Computed values

Within transition-state theory on r2SCAN+rVV10, the reaction MoCl5 → MoCl4* + Cl* at a full inhibitor layer of acetic acid (bound by AcOH + OH* → C2H3O2* + H2O; 5.7 per nm²), less one molecule per cell, on wurtzite CoO(0001) with 5.7 bridging OH per nm² (a model of native cobalt oxide) (1.40 nm² cell, gas at 10 Pa) (remark: not checked against measurements; from a constrained structure, not a true saddle; in the adsorbed product the ligand only bridges to the surface; its electronic state is in doubt; other bonds change too; the rate leaves out the wait in a deeper state, so may be far too fast; the top may be a constrained point on the way into the layer; with estimated vibrations) is found to have a base-10 logarithm of the per-site net rate in s⁻¹ at 250 °C, assuming no competing reactions of 4.1, a base-10 logarithm of the per-site net rate in s⁻¹ at 400 °C, assuming no competing reactions of 4.1 and a base-10 logarithm of the per-site net rate in s⁻¹ at 550 °C, assuming no competing reactions of 4.0.
The reaction Ru(tmm)(CO)3 → Ru(tmm)(CO)2* + CO (Ru(tmm)(CO)3 = tricarbonyl(trimethylenemethane)ruthenium) at a full inhibitor layer of butanoic acid (bound by nPrCOOH + OH* → C4H7O2* + H2O; 3.4 per nm²), less one molecule per cell, on OH-terminated amorphous SiO2 (4.1 OH nm⁻²) (1.45 nm² cell, gas at 10 Pa) was studied in transition-state theory on optB88-vdW//r2SCAN+rVV10 (remark: not checked against measurements; an unconfirmed saddle; one patch of a glass that a learned potential made; the slab has a lower form; with estimated vibrations), where its base-10 logarithm of the per-site net rate in s⁻¹ at 150 °C, assuming no competing reactions equals -11.1, its base-10 logarithm of the per-site net rate in s⁻¹ at 250 °C, assuming no competing reactions equals -9.3 and its base-10 logarithm of the per-site net rate in s⁻¹ at 350 °C, assuming no competing reactions equals -8.0.
The reaction MoCl5 → MoCl4* + Cl* at a full inhibitor layer of ethanol (bound by EtOH + OH* → C2H5O* + H2O; 5.4 per nm²) on OH-terminated amorphous Al2O3 (7.2 OH nm⁻²) (1.11 nm² cell, gas at 10 Pa) was studied in transition-state theory on rev-vdW-DF2//r2SCAN+rVV10 (remark: not checked against measurements; from a constrained structure, not a true saddle; one patch of a glass that a learned potential made; the product can fall back, so it assumes a further step that takes 1 s; the slab has a lower form; the top may be a constrained point on the way into the layer; with estimated vibrations), where its base-10 logarithm of the per-site net rate in s⁻¹ at 250 °C, assuming no competing reactions equals -19.4, its base-10 logarithm of the per-site net rate in s⁻¹ at 400 °C, assuming no competing reactions equals -18.2 and its base-10 logarithm of the per-site net rate in s⁻¹ at 550 °C, assuming no competing reactions equals -17.4.
The reaction SiH2I2 → SiH2I* + I* at a full inhibitor layer of butanethiol (bound by BuSH → C4H9S* + ½ H2; 5.6 per nm²), less one molecule per cell, on bare TiN(100) (1.78 nm² cell, gas at 10 Pa) was studied in transition-state theory on r2SCAN+rVV10 (remark: not checked against measurements; from a constrained structure, not a true saddle; the product can fall back, so it assumes a further step that takes 1 s; the reference layer relaxed to a lower form; the top may be a constrained point on the way into the layer; with estimated vibrations), where its base-10 logarithm of the per-site net rate in s⁻¹ at 250 °C, assuming no competing reactions equals -7.7, its base-10 logarithm of the per-site net rate in s⁻¹ at 400 °C, assuming no competing reactions equals -8.9 and its base-10 logarithm of the per-site net rate in s⁻¹ at 550 °C, assuming no competing reactions equals -9.6.
Within transition-state theory on ωB97M-V//r2SCAN+rVV10, the reaction O-H* + Ru(tmm)(CO)3 → O-Ru(CO)3(tmm·H)* (Ru(tmm)(CO)3 = tricarbonyl(trimethylenemethane)ruthenium) at a full inhibitor layer of 3-hexyne (bound by hexyne + H* → C6H11*; 2.7 per nm²), less one molecule per cell, on OH-terminated amorphous TiO2 (4.1 OH nm⁻²) (1.46 nm² cell, gas at 10 Pa) (remark: not checked against measurements; its electronic state is in doubt; one patch of a glass that a learned potential made; the product can fall back, so it assumes a further step that takes 1 s; with estimated vibrations) is found to have a base-10 logarithm of the per-site net rate in s⁻¹ at 150 °C, assuming no competing reactions of -8.9, a base-10 logarithm of the per-site net rate in s⁻¹ at 250 °C, assuming no competing reactions of -7.6 and a base-10 logarithm of the per-site net rate in s⁻¹ at 350 °C, assuming no competing reactions of -8.1.
Within transition-state theory on r2SCAN+rVV10, the reaction Hf(NMe2)4 → C8H23HfN4* + H* (by C-H scission; Hf(NMe2)4 = tetrakis(dimethylamido)hafnium) at a full inhibitor layer of butanal (bound by butanal → C4H7O* + ½ H2; 5.9 per nm²), less one molecule per cell, on pristine Mo(110) (1.54 nm² cell, gas at 10 Pa) (remark: not checked against measurements; a product has no bond to the surface, and might desorb; assumes that the H is carried off; with estimated vibrations) is found to have a base-10 logarithm of the per-site net rate in s⁻¹ at 150 °C, assuming no competing reactions of -21.5, a base-10 logarithm of the per-site net rate in s⁻¹ at 250 °C, assuming no competing reactions of -18.5 and a base-10 logarithm of the per-site net rate in s⁻¹ at 350 °C, assuming no competing reactions of -16.5.
The reaction [C4H9S]* + Ru(tmm)(CO)3 → [C4H9S]Ru(tmm)(CO)2* + CO (Ru(tmm)(CO)3 = tricarbonyl(trimethylenemethane)ruthenium) at a full inhibitor layer of butanethiol (bound by BuSH → C4H9S* + ½ H2; 5.7 per nm²), less one molecule per cell, on pristine Ru(0001) (1.57 nm² cell, gas at 10 Pa) was studied in transition-state theory on r2SCAN+rVV10 (remark: not checked against measurements; from a constrained structure, not a true saddle; other bonds change too; the true top may be higher; with estimated vibrations), where its base-10 logarithm of the per-site net rate in s⁻¹ at 150 °C, assuming no competing reactions equals -13.8, its base-10 logarithm of the per-site net rate in s⁻¹ at 250 °C, assuming no competing reactions equals -11.4 and its base-10 logarithm of the per-site net rate in s⁻¹ at 350 °C, assuming no competing reactions equals -9.7.
Within transition-state theory on HSE06-D3(BJ)//r2SCAN+rVV10, the reaction O-[C3H9Si]* + Ru(EtCp)2 → O-Ru(EtCp)* + [C3H9Si]EtCp (Ru(EtCp)2 = bis(ethylcyclopentadienyl)ruthenium) at a full inhibitor layer of (dimethylamino)trimethylsilane (bound by SiMe3(NMe2) + H* → SiC3H9* + C2H7N; 2.7 per nm²), less one molecule per cell, on OH-terminated a-WO3 (4.1 OH/nm²) as a model for tungsten native oxide (1.46 nm² cell, gas at 10 Pa) (remark: not checked against measurements; from a constrained structure, not a true saddle; one patch of a glass that a learned potential made; the final products' energy is unknown; with estimated vibrations) is found to have a base-10 logarithm of the per-site net rate in s⁻¹ at 150 °C, assuming no competing reactions of -60.9, a base-10 logarithm of the per-site net rate in s⁻¹ at 250 °C, assuming no competing reactions of -49.5 and a base-10 logarithm of the per-site net rate in s⁻¹ at 350 °C, assuming no competing reactions of -41.7.